Simulation summary

orthorhombic HfRhNiCu in Pmmm, no. 47, biaxially strained by +1.6% in the (001) plane, cell otherwise fixed by DFT (LDA) => average DOS within approximately ±0.2 eV of the Fermi level 0.287 states/eV per atom, ⟨vF⟩ 2.975 10⁵ m/s, E_strain 9.816 meV/atom, average of the two in-plane principal stresses (tension taken as positive) 7.375 GPa